Task: estimate the hybrid DFT (HSE06) result for a neutral native Al interstitial in orthorhombic Al3InN4 [Amm2, No. 38] (relative to the pure elements, supercell of 32 atoms) (remark: doubtful: it includes the strain energy of another functional's geometry).
Answer: defect formation energy 6.3 eV

Task: estimate the SevenNet-0 (machine-learned potential) result for a neutral native As interstitial in rhombohedral Ga5In2PAs6 [R3m, No. 160] (relative to the pure elements, supercell of 42 atoms).
Answer: defect formation energy 1.8 eV

Q: What does PET-OMat-S (machine-learned potential) give for a neutral Al-site vacancy (site 4 of 5) in rhombohedral Al9Cu4Pt2 [R3, No. 146] (relative to the pure elements, supercell of 30 atoms)?
A: The defect formation energy is 1.2 eV.

Task: estimate the DFT (r2SCAN) result for a neutral Hg-site vacancy (site 4 of 5) in trigonal Hg5CdTe6 [P3m1, No. 156] (relative to the pure elements, supercell of 36 atoms) (remark: doubtful).
Answer: defect formation energy 1.6 eV

Task: estimate the DFT (PBEsol) result for a neutral S-site vacancy (site 1 of 5) in a sheet of Mo3Ta2S10 (relative to the pure elements, supercell of 30 atoms) (remark: doubtful: it relaxed to a cell whose proportions differ from the given one's by over 8%).
Answer: defect formation energy 3.0 eV

Task: estimate the DFT (LDA) result for a neutral Hf antisite on the Ta site (next to 4 Hf, 4 Si and 7 Ta) in orthorhombic Ta3HfSi2 [Fmm2, No. 42] (relative to the pure elements, supercell of 36 atoms) (remark: doubtful: it includes the strain energy of another functional's geometry).
Answer: defect formation energy -0.5 eV

Q: What does hybrid DFT (HSE06) give for a neutral N-site vacancy (site 2 of 2) in rhombohedral Ti8CN4 [R-3m, No. 166] (relative to the pure elements, supercell of 26 atoms) (remark: doubtful: it includes the strain energy of another functional's geometry)?
A: The defect formation energy is 4.5 eV.

Q: What does hybrid DFT (HSE06) give for a neutral Ti-on-Nb antisite in Zr2Ti3NbN6 [P3m1] (48-atom cell, from the pure elements) (remark: doubtful: it includes the strain energy of another functional's geometry)?
A: The defect formation energy is -1.5 eV.

Task: estimate the DFT (PBEsol) result for a neutral Au antisite on the Cu site (site 2 of 2) in tetragonal Cu3Au12Mn [P4/mmm, No. 123] (relative to the pure elements, supercell of 32 atoms).
Answer: defect formation energy 0.2 eV

Task: estimate the DFT (PBEsol) result for a neutral N-site vacancy in cubic hafnium(IV) nitride [I-43d, No. 220] (28-atom cell, N-rich growth conditions).
Answer: defect formation energy 3.5 eV

Task: estimate the hybrid DFT (HSE06) result for a neutral Ni antisite on the Al site in orthorhombic AlCu3Ni4 [Pmm2, No. 25] (relative to the pure elements, supercell of 32 atoms) (remark: doubtful: it includes the strain energy of another functional's geometry).
Answer: defect formation energy 1.1 eV

Q: What does DFT (r2SCAN) give for a neutral P-on-Mn antisite (site 2 of 2) in Mn2PAs [Pmn21] (32-atom cell, from the pure elements) (remark: doubtful: it includes the strain energy of another functional's geometry)?
A: The defect formation energy is 3.8 eV.

Q: What does PET-OMAD-S (machine-learned potential) give for a neutral Te-on-W antisite (site 3 of 4) in W4STe7 [Cm] (24-atom cell, from the pure elements) (remark: doubtful: it includes the strain energy of another functional's geometry)?
A: The defect formation energy is 2.8 eV.

Q: What does AM05 give for a neutral Ca vacancy in CaPdAs2 [P21/m] (32-atom cell, from the pure elements) (remark: doubtful: it includes the strain energy of another functional's geometry)?
A: The defect formation energy is 3.4 eV.

Q: What does hybrid DFT (HSE06) give for a neutral Zr interstitial in Al4HfZr2C6 [R-3m] (52-atom cell, from the pure elements) (remark: doubtful: it includes the strain energy of another functional's geometry)?
A: The defect formation energy is 0.8 eV.

Q: What does r²SCAN+D3(BJ) give for a neutral N-site vacancy (site 1 of 2) in monoclinic GeNO2 [Pm, No. 6] (relative to the pure elements, supercell of 32 atoms)?
A: The defect formation energy is 4.7 eV.

Task: estimate the DFT (LDA) result for a neutral Al antisite on the Ag site in trigonal Al4Cu2AgIr [P3m1, No. 156] (relative to the pure elements, supercell of 32 atoms) (remark: doubtful: it includes the strain energy of another functional's geometry).
Answer: defect formation energy 0.1 eV

Task: estimate the MACE-MPA-0 (machine-learned potential) result for a neutral Al-site vacancy in tetragonal AlGa6La [P4/mmm, No. 123] (relative to the pure elements, supercell of 32 atoms).
Answer: defect formation energy 0.1 eV

Task: estimate the r²SCAN+D4 result for a neutral Sb-site vacancy (6-fold site) in triclinic BiSbSTe2 [P1, No. 1] (relative to the pure elements, supercell of 30 atoms) (remark: doubtful: it includes the strain energy of another functional's geometry).
Answer: defect formation energy 2.1 eV

Q: What does DFT (PBEsol) give for a neutral Be-site vacancy (site 2 of 3) in tetragonal AuBe12 [I4/mmm, No. 139] (52-atom cell, Au-rich growth conditions)?
A: The defect formation energy is 0.2 eV.

Task: estimate the DFT (r2SCAN) result for a neutral Ir-site vacancy (next to 12 Ir) in cubic AlIr7 [Fm-3m, No. 225] (32-atom cell, Al-rich growth conditions) (remark: doubtful).
Answer: defect formation energy 2.2 eV

Q: What does SCAN+rVV10 give for a neutral Al-on-Ga antisite (site 3 of 3) in In2Ga3AlSb6 [Pm] (24-atom cell, from the pure elements) (remark: doubtful: it includes the strain energy of another functional's geometry)?
A: The defect formation energy is -0.1 eV.

Task: estimate the hybrid DFT (HSE06) result for neutral C at an interstitial site in tetragonal Cu3MgBa2As4 [P-4m2, No. 115] (relative to the pure elements, supercell of 30 atoms) (remark: doubtful: it includes the strain energy of another functional's geometry).
Answer: defect formation energy 4.4 eV

Task: estimate the MS-B86bl result for a neutral Hf antisite on the Rh site in Ti2Ni-type RhHf2 (24-atom cell, Rh-rich growth conditions) (remark: doubtful: it includes the strain energy of another functional's geometry).
Answer: defect formation energy 2.9 eV

Task: estimate the DFT (PBEsol) result for a neutral Pd antisite on the Ca site (10-fold site) in rhombohedral Pd2Ca3 [R-3, No. 148] (30-atom cell, Ca-rich growth conditions).
Answer: defect formation energy 2.4 eV

Q: What does PET-MAD-S 1.6 (machine-learned potential) give for a neutral Zr antisite on the La site in tetragonal Pd9ZrLa2 [P4/mmm, No. 123] (relative to the pure elements, supercell of 24 atoms)?
A: The defect formation energy is 0.3 eV.

Task: estimate the DFT (r2SCAN) result for a neutral Pt-on-Co antisite in CoPt4 [I4/mmm] (25-atom cell, Co-rich).
Answer: defect formation energy 0.5 eV

Task: estimate the DFT (r2SCAN) result for a neutral O-site vacancy (site 3 of 4) in trigonal Zn6CdMgO8 [P3m1, No. 156] (relative to the pure elements, supercell of 32 atoms).
Answer: defect formation energy 4.8 eV

Q: What does DFT (PBEsol) give for a neutral Ir-on-Ni antisite (4-fold site) in Y2IrNi3As4 [P-4m2] (30-atom cell, from the pure elements)?
A: The defect formation energy is -0.2 eV.

Q: What does r²SCAN+D3(BJ)-ATM give for a neutral Al vacancy in PtCuAl [P-3m1] (36-atom cell, from the pure elements)?
A: The defect formation energy is 2.4 eV.

Q: What does vdW-DF2 give for a neutral Te antisite on the S site in orthorhombic Zn3S2Te [Imm2, No. 44] (relative to the pure elements, supercell of 30 atoms) (remark: doubtful: it includes the strain energy of another functional's geometry)?
A: The defect formation energy is 2.2 eV.

Q: What does DFT (PBEsol) give for a neutral native Rh interstitial in monoclinic Al4RhMg2Ge2 [C2/m, No. 12] (relative to the pure elements, supercell of 36 atoms)?
A: The defect formation energy is -1.5 eV.